DFT results

At the HSE06 level, rhodium replacing germanium in rutile germania (charge 0, spin 1/2, about D2h symmetry, nucleus: Ge with 6 O at 1.86 to 1.91 Å, 3.45 Å from the atom with the most spin, mean of 4 alike) (remark: the isotropic part lacks core polarization) shows an isotropic hyperfine coupling A$_{iso}$ of the ⁷³Ge nucleus of 1.73 MHz and a ⁷³Ge axial hyperfine parameter b (defined by A∥ = a + 2b) of -0.02 MHz.

According to DD-PBE0 on HSE06 geometries, the complex formed by substitutional sulfur and substitutional gallium in diamond-cubic germanium [Fd$\bar{3}$m, No. 227] (at the measured lattice, charge 0, spin 1/2, about C3v symmetry, nucleus: Ge with 4 Ge at 2.45 Å, 6.11 Å from the atom with the most spin, mean of 6 alike) (remark: the cell is far too small for this state; sensitive to the k-mesh; the isotropic part lacks core polarization) has an isotropic hyperfine coupling A$_{iso}$ of the ⁷³Ge nucleus of -17.4 MHz and a ⁷³Ge axial hyperfine parameter b (defined by A∥ = a + 2b) of -0.38 MHz.